Calculations on AtBr$_{3}$ (Cmc2$_{1}$, no. 36) (in the AtCl$_{3}$ lattice) with rev-vdW-DF2 (remark: without LO-TO splitting) yield a top optical phonon of 203 cm-1.
With PET-OMat-S (machine-learned potential), we obtain for Pd$_{3}$La$_{2}$Ge (R$\bar{3}$m, no. 166) a lowest optical phonon at the zone centre (negative if imaginary) of 64.27 cm⁻¹.
Calculations on InRuBa$_{2}$O$_{6}$ (Fm$\bar{3}$m, no. 225) (under biaxial strain of +0.5% in the (111) plane) with SevenNet-0 (machine-learned potential) (remark: not the ground state) yield an energy relative to the unstrained cell of 0.518 meV/atom and a mean in-plane stress, positive in tension of 1.144 GPa.
With HSE06, we obtain for Cu$_{2}$Ta (P6$_{3}$/mmc, no. 194) a density of states within about 0.2 eV of the Fermi level of 0.533 states/eV per atom.
Calculations on Al$_{2}$TaW$_{5}$ (P$\bar{4}$m2, no. 115) with mBEEF yield a volume of 15.2 Å³/atom.
Calculations on half-Heusler SnPdZr with r2SCAN+rVV10 yield an energy of formation of -0.88 eV/atom.
Calculations on AuCrSe$_{4}$ (P2/m, no. 10) with PBEsol yield a density of states within about 0.4 eV of the Fermi level of 0.248 states/eV per atom, a shear modulus (Hill average) of 29.37 GPa, a Young's modulus (Hill average) of 71.77 GPa, a largest spin moment on one atom of 2.684 μB, a Poisson's ratio (Hill average) of 0.222 and a longitudinal speed of sound in a polycrystal of 3.342 km/s.
Calculations on InNbTi$_{2}$ (Cmmm, no. 65) with r2SCAN+D3(BJ) yield a density of states within about 0.4 eV of the Fermi level of 1.003 states/eV per atom.
Calculations on ZnRuZrHf (I4/mmm, no. 139) with optB88-vdW yield an energy of formation of -0.47 eV/atom.
Calculations on PtSrP$_{2}$ (P2/m, no. 10) (in the SrPtAs$_{2}$ lattice) with r²SCAN yield a density of states within about 0.2 eV of the Fermi level of 0.114 states/eV per atom.
Calculations on MgGePAs (I2$_{1}$2$_{1}$2$_{1}$, no. 24) with PBEsol yield a hole mass (harmonic mean over directions) of 0.209 m_e, a shear modulus (Hill average) of 27.41 GPa, a Young's modulus (Hill average) of 71.68 GPa, a Poisson's ratio (Hill average) of 0.308 and a longitudinal speed of sound in a polycrystal of 5.214 km/s.
Calculations on Au$_{3}$Rb$_{2}$KCs$_{3}$Cl$_{3}$ (Cm, no. 8) with r²SCAN yield a mean electron mass of 0.46 m_e.